Calculated properties

r2SCAN+rVV10 gives rhombohedral Ba2IrSi (R3m) a layer exfoliation energy of 41.1 meV/Å², a layer exfoliation energy (ΔE_exf) of 158 meV atom⁻¹, a density of states D(EF) of the free-standing layer of 1.21 per eV per atom, a monolayer work function of 2.77 eV and a single-layer thickness (outermost atoms, center to center) of 4.33 Å.
r2SCAN+rVV10 gives orthorhombic AlCrS3 (Cmc21) a layer exfoliation energy of 18.7 meV/Å², a layer exfoliation energy (ΔE_exf) of 39 meV atom⁻¹, a monolayer ionization energy of 6.75 eV and a χ (monolayer) of 5.07 eV.